Computed values

Cu3 Pd5 in P4/mmm, no. 123; HSEsol; calculated E$_g$ 0.0 eV
Al1 Fe2 Zn1 in I4/mmm, no. 139, spins ferromagnetic; HSE12; calculated E$_g$ 0.0 eV
Mn1 Mo1 O4 in C2/c, no. 15; HSE06 (remark: not the ground state); calculated E$_g$ 2.0 eV
Bi2 O9 Si3 in P6$_3$/m, no. 176, -0.75% biaxial strain in the (10-10) plane; HSE06; calculated E$_g$ 5.0 eV
Sn3SiC in Ima2, at 2 GPa; r2SCAN; calculated E$_g$ 0.0 eV
In2Ga2BAs5 in I-4m2; HSE06; calculated E$_g$ 0.6 eV
Ba1 O7 Si2 Zn2 in Cmcm, no. 63, +1.5% shear strain between [100] and [001]; HSE06; calculated E$_g$ 5.3 eV
Ag3 Ga2 Se6 Y1 in I$\bar{4}$, no. 82; HSE06; calculated E$_g$ 1.8 eV
C2Br6Zn in P21/c, at 2 GPa; LDA; calculated E$_g$ 2.1 eV
Ge1 Se4 Sn1 in P$\bar{4}$2c, no. 112; HSE06; calculated E$_g$ 1.4 eV
As1 Ge1 Nb1 in P4/nmm, no. 129; HSE06; calculated E$_g$ 0.0 eV
thiourea (CH$_4$N$_2$S) phase VI, at 1 GPa; r2SCAN+D3(BJ)-ATM; calculated E$_g$ 3.6 eV